According to r2SCAN, an Al substitutional on Mg (AlMg) in magnesium dioxide (MgO2) (space group Pa-3, No. 205) (1 in 16) has a ΔE_sub of 1.3 eV.

At the HSE06 level, CsYbS2 (space group R-3m, No. 166) (remark: doubtful: two programs disagree under PBEsol; 4f levels left out) shows a theoretical energy gap of 3.0 eV.

According to LDA, HfTi2B4 (space group Immm, No. 71) has an electronic density of states near the Fermi level (within about 0.4 eV) of 0.386 states/eV per atom.

According to HSE06, a B substitutional on C (BC) (site 4 of 4) in Hf3Ta4C7 (space group R-3m, No. 166) (14.3% B) has an electronic density of states near the Fermi level (within about 0.4 eV) of 0.206 states/eV per atom.